Simulation summary

According to r2SCAN, SnO2 (P42/mnm) doped on the Sn site at an atomic ratio V/(V+Sn) of 4.17% (1.1×10²¹ cm⁻³) (periodic array of neutral dopants, at the undoped r2SCAN lattice, no spin-orbit coupling) (remark: not checked against measurements) has a ⟨E⟩ − E_VBM of the lowest minority-spin V d conduction-band level of 3.01 eV, a bottom of the lowest-lying minority-spin vanadium d band in the conduction band above the valence-band edge of 2.89 eV, a maximum energy of the lowest minority-spin V d-like conduction-band resonance above E_VBM of 3.17 eV, a lowest minority-spin CB V d level occupation of 0.0 % and a fraction on V of the lowest V d level in the minority-spin conduction band of 82 %.